{"compound": "C₈H₁₀Cl₂O₂Ru", "space_group": "No. 2", "method": "r²SCAN+rVV10", "mean Bader basin volume (Ru) [Å³]": 14.2, "mean Bader basin volume (H) [Å³]": 5.5, "mean Bader basin volume (C) [Å³]": 8.9, "mean Bader basin volume (O) [Å³]": 15.0, "mean Bader basin volume (Cl) [Å³]": 28.4}
{"compound": "TmMn₆Ge₆", "space_group": "No. 191", "method": "r2SCAN meta-GGA", "mean Bader basin volume (Tm) [Å³]": 14.1, "mean Bader basin volume (Mn) [Å³]": 11.7, "mean Bader basin volume (Ge) [Å³]": 17.2}
{"compound": "NaEuGeO4", "space_group": "Pnma", "method": "r2SCAN meta-GGA", "mean Bader basin volume (Na) [Å³]": 8.3, "mean Bader basin volume (Eu) [Å³]": 16.0, "mean Bader basin volume (Ge) [Å³]": 8.1, "mean Bader basin volume (O) [Å³]": 17.0}
{"compound": "SrSnTe₂", "space_group": "No. 123", "method": "r²SCAN+rVV10", "mean Bader basin volume (Sr) [Å³]": 19.8, "mean Bader basin volume (Sn) [Å³]": 27.7, "mean Bader basin volume (Te) [Å³]": 45.4}
{"compound": "Ag6MgBr8", "space_group": "Fm-3m", "method": "r²SCAN+rVV10", "mean Bader basin volume (Ag) [Å³]": 19.7, "mean Bader basin volume (Mg) [Å³]": 6.1, "mean Bader basin volume (Br) [Å³]": 30.6}
{"compound": "CuPtRhS₄", "space_group": "No. 74", "method": "r2SCAN meta-GGA", "mean Bader basin volume (Cu) [Å³]": 14.4, "mean Bader basin volume (Pt) [Å³]": 15.6, "mean Bader basin volume (Rh) [Å³]": 13.7, "mean Bader basin volume (S) [Å³]": 19.3}
{"compound": "BaPt3Ge3", "space_group": "Pm-3n", "method": "r2SCAN meta-GGA", "mean Bader basin volume (Ba) [Å³]": 28.2, "mean Bader basin volume (Pt) [Å³]": 27.4, "mean Bader basin volume (Ge) [Å³]": 17.3}
{"compound": "C₁₄H₁₄Cu₂I₂N₄", "space_group": "No. 15", "method": "r²SCAN+rVV10", "mean Bader basin volume (Cu) [Å³]": 13.8, "mean Bader basin volume (C) [Å³]": 9.8, "mean Bader basin volume (N) [Å³]": 13.5, "mean Bader basin volume (H) [Å³]": 6.7, "mean Bader basin volume (I) [Å³]": 48.7}
{"compound": "HfTa3Cr8", "space_group": "P3m1", "method": "r2SCAN meta-GGA", "mean Bader basin volume (Hf) [Å³]": 13.2, "mean Bader basin volume (Ta) [Å³]": 15.8, "mean Bader basin volume (Cr) [Å³]": 13.3}
{"compound": "CaFe₄Ge₆", "space_group": "No. 121", "method": "r2SCAN meta-GGA", "mean Bader basin volume (Ca) [Å³]": 12.8, "mean Bader basin volume (Fe) [Å³]": 12.2, "mean Bader basin volume (Ge) [Å³]": 18.6}
{"compound": "CaY₂Rh₂", "space_group": "No. 127", "method": "r2SCAN meta-GGA", "mean Bader basin volume (Ca) [Å³]": 15.9, "mean Bader basin volume (Y) [Å³]": 16.8, "mean Bader basin volume (Rh) [Å³]": 32.4}
{"compound": "NbNi₂Pd", "space_group": "No. 59", "method": "r2SCAN meta-GGA", "mean Bader basin volume (Nb) [Å³]": 12.6, "mean Bader basin volume (Ni) [Å³]": 12.1, "mean Bader basin volume (Pd) [Å³]": 15.8}